DFT-PBEsol gives BeCP₂ (I4̄2d) a GH of 17.40 GPa, an E_Hill of 46.04 GPa, an elastic constant C11 of 44.42 GPa, an elastic constant C12 of 22.88 GPa and an elastic constant C13 of 46.86 GPa. revTPSS predicts that GaAlSb₂ (R3m) has a harmonic average of the effective mass of holes over crystal directions of 0.101 m₀. r2SCAN+rVV10 predicts that NbHfSTe₃ (P3m1) has an average DOS within approximately ±0.2 eV of the Fermi level of 0.650 states/eV per atom. r2SCAN+D3(BJ) predicts that C₁₄H₁₀N₄S₄ (C2/m) (-1.2% uniaxial deformation along [001]) has an average DOS within approximately ±0.4 eV of the Fermi level of 0.169 states/eV per atom, an elastic strain energy of 0.219 meV atom⁻¹ and a σ (uniaxial, tension positive) of -0.627 GPa. PBEsol+SOC predicts that NaNi₂In₂ (C2/m) has an average DOS within approximately ±0.2 eV of the Fermi level of 0.574 states/eV per atom. DFT-r2SCAN gives Ta₆CuP₂ (P6̄2m) a volume per atom of 15.8 Å^3/atom. PET-OMat-S (machine-learned potential) predicts that MoFe2AuN (P4/mmm) (remark: without LO-TO splitting) has a top zone-centre optical mode of 545 cm⁻¹. DFT-HSE06 gives YPt₂Ge₂ (I4/mmm) an average DOS within approximately ±0.2 eV of the Fermi level of 0.387 states/eV per atom.